Calculated properties

HfVSi2 [#31]
functional: PET-OMat-S (machine-learned potential)
G_VRH: 95.93 GPa
E_VRH: 240.1 GPa

MnNi2Cu [#65]
functional: MACE-MPA-0 (machine-learned potential)
remark: not the ground state
lowest zone-center optical phonon frequency (negative if imaginary): 106.5 1/cm